Computed values

HSE06 predicts that LiKSTe4 (I-4) has a calculated energy gap of 0.75 eV.

PBEsol predicts that SrCuO6I (P312) has an average electron effective mass of 2.02 m₀.

PET-OMat-S (machine-learned potential) gives HfZrVN3 (P63mc) a lowest optical-branch frequency at the BZ center (negative for an imaginary mode) of 47.60 1/cm.

LDA gives ZrWS2Te2 (P3m1) (P = 6 GPa) a DOS within ~0.2 eV of EF of 0.648 states/eV per atom.

PBEsol gives PbFCl-type LaSeF (P4/nmm) (remark: doubtful) a static dielectric constant κ of 17.8.

PET-OMat-S (machine-learned potential) gives In5N3As2 (R3m) a lowest optical-branch frequency at the BZ center (negative for an imaginary mode) of 34.16 1/cm.

vdW-DF2 gives Mg2RuSn (P63/mmc) an E_f of -0.14 eV/atom.

HISS predicts that NbAuLi (Cmme) (P = 9 GPa) has a DOS within ~0.2 eV of EF of 0.346 states/eV per atom.

HSE06 predicts that PtTeO3 (P21/m) has a calculated energy gap of 2.36 eV.

r2SCAN gives BaIrRhO6 (P312) (+1% uniaxial deformation along [0001]) a DOS within ~0.2 eV of EF of 0.468 states/eV per atom, a total energy per atom referenced to zero strain of 0.354 meV per atom and a σ_uniaxial (tensile > 0) of 0.796 GPa.

PBEsol predicts that TaW2Mo2 (I4/mmm) has a room-temperature resistivity of 4.6 μΩ-cm.

r2SCAN predicts that Sc3C2 (P-3m1) (P = 5 GPa) has an atomic volume of 15.6 Å³/atom.

r2SCAN predicts that YCu3P (I4mm) (on the lattice of YRh3P) has a DOS within ~0.2 eV of EF of 0.350 states/eV per atom.

PET-OMAD-S (machine-learned potential) predicts that NaAuC2 (C2/m) has an atomic volume of 17.9 Å³/atom.

HSEsol gives V4WRu (Cmmm) a DOS within ~0.2 eV of EF of 0.371 states/eV per atom.

SOGGA gives Ru2CuAl3 (Cmmm) a calculated energy gap of 0.00 eV.

PBEsol predicts that ZrCoNi4 (F-43m) (P = 2.5 GPa) has a net magnetization of 0.36 μB per atom.

PBEsol predicts that BaSrZn4 (Immm) has a K0 of 37 GPa.

HSE12s gives FrYTe2 (P63/mmc) (keeping the FrScTe2 lattice) a calculated lowest direct band-gap energy E_dir of 2.207 eV.

HSE06 predicts that MgCdZn4Se2Te4 (C222) has an average distance d_avg from Mg to the 4 nearest atoms of 2.760 angstrom.

PET-OMat-S (machine-learned potential) gives Ti3Ta2NbFe3Ru3 (Cmm2) (remark: without LO-TO splitting) a highest optical phonon frequency at Γ of 299 1/cm.

r2SCAN predicts that ordered BaGaTa0.5Nb0.5O5 (P-1) has an average electron effective mass of 1.01 m₀.

OFR2 predicts that ScNbGa (P4/nmm) has an E_f of -0.47 eV/atom.

HSE06 predicts that B19 TiAu (Pmma) has a lowest optical-branch frequency at the BZ center (negative for an imaginary mode) of 75.67 1/cm.